Calculated properties

1. first reaction intermediate formed when the NH₂O⁻ ion cleaves the Ge-Si bond of Ge(SiH₃)₂(OH)-SiH₃ (a model cluster for SiGe) in aqueous solution, 3 further explicit waters, etchant at 1 mol/L, associative path; at this point: adduct: B3LYP-D4/C-PCM Ge-Si bond distance (bond to the leaving group) 2.390 Å
2. intermediate in the aqueous oxidation of the Ge-Si bond of Ge(OH)2-Si on an edge of a ten-atom cage cut from silicon and capped with H, as on a (100) face, with Si elsewhere (a cluster model of SiGe) by HO2⁻, 3 further explicit waters, etchant at 1 mol/L, multistep oxidation; at this point: with the bond whole: B3LYP-D4/C-PCM Ge-Si bond distance (bond to the leaving group) 2.772 Å
3. first intermediate along the pathway for aqueous Ge–Si cleavage by HF in SiGe modeled as the Ge(SiH₃)(OH)₂-SiH₃ cluster, 6 further explicit waters, etchant at 1 mol/L, associative path; at this point: adduct: B3LYP-D4/C-PCM Ge-Si bond distance (bond to the leaving group) 2.384 Å, internuclear separation R(Ge–F) of the new bond 2.337 Å, angle between the newly formed bond and the leaving-group bond 75 °
4. second transition state for Ge–Si bond cleavage in the SiGe cluster model GeH(OH)₂-SiH₃ by HF and H₃O⁺ in aqueous solution, 3 further explicit waters, etchant at 1 mol/L, its parts already together, associative path; at this point: Ge-Si breaks and 4 H transfers: B3LYP-D4/C-PCM Ge-Si bond distance (bond to the leaving group) 3.195 Å, imaginary-mode frequency νi (magnitude) 190 1/cm
5. third transition state in the aqueous oxidation of the Ge-Si bond of GeH2(SiH3)-SiH3 (a cluster model of SiGe) by HO2⁻, 4 further explicit waters, etchant at 1 mol/L, multistep oxidation; at this point: Ge-O forms, O-O breaks and H transfer: B3LYP-D4/C-PCM Ge-Si bond distance (bond to the leaving group) 3.033 Å, imaginary-mode frequency νi (magnitude) 88 1/cm, germanium–oxygen separation along the forming bond 3.053 Å, angle θ between the incipient bond and the bond to the leaving group (LG) 33 °
6. the first intermediate in the aqueous cleavage of the Ge-Si bond of Ge(SiH3)(OH)2-SiH3 (a cluster model of SiGe) by OH⁻, no further explicit waters, etchant at 1 mol/L, associative path; at this point: adduct: B3LYP-D4/C-PCM Ge-Si bond distance (bond to the leaving group) 2.405 Å
7. earliest transition state on the aqueous ClO⁻ oxidation path of the Ge-Si bond of the SiGe cluster GeH(OH)₂-SiH₃, 3 further explicit waters, etchant at 1 mol/L, multistep oxidation; at this point: Si-O forms: B3LYP-D4/C-PCM Ge-Si bond distance (bond to the leaving group) 2.414 Å, imaginary-mode frequency νi (magnitude) 61 1/cm
8. intermediate in the aqueous cleavage of the Ge-Si bond of GeH(SiH3)(OH)-SiH3 (a cluster model of SiGe) by OH⁻ with N(CH3)4⁺, 3 further explicit waters, etchant at 1 mol/L, its parts already together, direct path with no adduct; at this point: with the bond broken and a new group on the center: B3LYP-D4/C-PCM Ge-Si bond distance (bond to the leaving group) 4.289 Å